formula & space group & functional & remark & net magnetic moment [μB/atom] & experimental value \\
\hline
orthorhombic CsLaMgTe3 & Cmcm & r2SCAN+rVV10 & - & 0.00 & - \\
trigonal Hf2NF2 & P-3m1 & r2SCAN+rVV10 & - & 0.00 & - \\
CuBe3AlO5 & P63mc & r²SCAN & - & 0.00 & - \\
CaTa2O6 & Pbcn & r²SCAN & - & 0.00 & - \\
rhombohedral Zr16Nb3N19 & R-3 & r²SCAN & - & 0.00 & - \\
Mg4MnTaN6 & Cm & r²SCAN & - & 0.17 & - \\
hexagonal TbCuSi & P63/mmc & r²SCAN & 4f moments left out & 0.00 & TbCuSi (AlB2 type, P6/mmm): saturation moment per atom = 2.43 μB \\
trigonal ordered Ba0.5Ca0.5Mg2N2 & P-3m1 & r²SCAN & - & 0.00 & - \\
tetragonal ordered Mg0.5Zn0.5SiAs2 & I-4 & r2SCAN+rVV10 & - & 0.00 & - \\
tetragonal Co2HgAs2 & I4/mmm & r²SCAN & - & 0.00 & - \\
CsLa3TeSe2 & P4/nmm & r2SCAN+rVV10 & - & 0.00 & - \\
tetragonal CaNd2Al2O7 & I4/mmm & HSE06 & 4f moments left out & 0.00 & - \\
orthorhombic BaY2Sc2Ru2Sn & Cmcm & r2SCAN+rVV10 & - & 0.00 & - \\
rhombohedral AgSbO3 & R-3c & HSE06 & - & 0.00 & - \\
rhombohedral Li2MgSn2Se4 & R3m & r2SCAN+rVV10 & - & 0.00 & - \\
tetragonal AgCuBeSiTe4 & I-4 & HSE06+D3 & - & 0.00 & - \\
AlVO4 & P3121 & r2SCAN+U & - & 0.00 & - \\
triclinic Bi4O7 & P-1 & HSE06 & - & 0.00 & - \\
Ac11Cr4ThN20 & P4 & r²SCAN & - & 0.00 & - \\
rhombohedral Ba2Ag2Te3 & R-3m & r²SCAN & - & 0.00 & - \\
cubic ordered Hg0.75Zn0.25S & P-43m & r2SCAN+rVV10 & - & 0.00 & - \\
rhombohedral Fe3Co2Al3 & R3m & r²SCAN & - & 0.00 & - \\
CsKC14Bi6 & P6 & r2SCAN+rVV10 & - & 0.00 & - \\
monoclinic ordered LiSr0.5Ca0.5GaN2 & P21/c & r²SCAN & - & 0.00 & - \\